α-quartz SiO2 (P3221), Br on O's site, charge +1, atom: O with 2 Si at 1.58 to 1.65 Å, 3.2 Å from the defect; r²SCAN; net Bader charge on O in the ground state -1.60 e; change in O Bader charge relative to the perfect crystal 0.02 e